PBEsol predicts that pyrochlore Y2Mn2O7 (FM spin arrangement) has a heat of formation of -2.7 eV per atom.
rVV10 predicts that the niobium vanadium molybdenum sulfide NbVMo2S8 in #187 has a heat of formation of -1.0 eV per atom.
PBE predicts that SiGe in Cm has a heat of formation of 0.0 eV per atom.
LDA predicts that AlB2N2P in #8 has a heat of formation of -0.7 eV per atom.
PBE gives LaIr3Si2 in P6/mmm a heat of formation of -0.9 eV per atom.
Experiment gives SiS2 (Ibam) a formation enthalpy of -250.6 kJ/mol, or -0.8658 eV/atom (298 K). PBE+D3(BJ) gives orthorhombic silicon disulfide a heat of formation of -0.7 eV per atom.
MACE-MPA-0 (machine-learned potential) gives the barium strontium zirconium oxide Ba3SrZr2O8 in #38 a heat of formation of -3.2 eV per atom.
revPBE+D3(BJ) predicts that delafossite AuAlO2 in #166 has a heat of formation of -1.6 eV per atom.